DFT results

PtCuOSe (No. 160)
functional: PET-OMat-S (machine-learned potential)
G$_{VRH}$: 36.68 GPa
E$_{VRH}$: 99.74 GPa
elastic stiffness constant C$_{11}$: 124.8 GPa
elastic stiffness constant C$_{12}$: 86.97 GPa
elastic stiffness constant C$_{13}$: 101.6 GPa
elastic stiffness constant C$_{33}$: 346.2 GPa